First-principles data

With r²SCAN, we obtain for La₂Pt₆CuB (space group R-3m) a total DOS at the Fermi energy calculated with SOC of 0.34 per eV per atom and a spin-orbit-corrected cohesive energy E_coh of 5.72 eV/atom.
With r²SCAN, we obtain for Ti2PdPt3 (space group Cmmm) a total DOS at the Fermi energy calculated with SOC of 0.55 per eV per atom.
With r²SCAN, we obtain for Y2Ni4AuGe3 (space group P-4m2) (remark: metallic, and in good metals electrons carry most of the heat) a B/G of 4.08, a longitudinal wave speed cL of 4.59 km s⁻¹, a transverse speed of sound of 1.97 km s⁻¹, a mean sound velocity vm of 2.23 km s⁻¹, a Debye temperature of 262 K and a κ_min of 0.74 W/(m·K).
Calculations on GaPTeSe₃ (space group P1) with r2SCAN+rVV10 yield an average Bader charge of Ga of 0.94 e, an average Bader charge of P of 0.32 e, an average Bader charge of Te of -0.04 e and an average Bader charge of Se of -0.41 e.
Calculations on SrPdNpO₆ (space group P-31c) with r²SCAN yield a magnetization M of 0.11 μB per atom.
With r2SCAN+rVV10, we obtain for AgSbSe₂ (silver antimony selenide) (space group C2/c) an average volume per atom of 25.3 A^3/atom.
Calculations on Pd₇Sb (space group Fm-3m) with r²SCAN yield an average volume per atom of 15.5 A^3/atom.
Calculations on Nb₂Fe₃Zn (space group R-3m) with r²SCAN yield a maximum local spin magnetic moment μ_spin within a sphere of 2.39 μ_B.